Simulation summary

| Crystal | Functional | Remark | Bond dissociation energy at 0 K [eV] |
|---|---|---|---|
| gas-phase dissociation CuCl(PMe3) → Cu(PMe3) + Cl | r²SCAN-D4//ωB97X-D3(BJ) | not checked against measurements | 5.20 |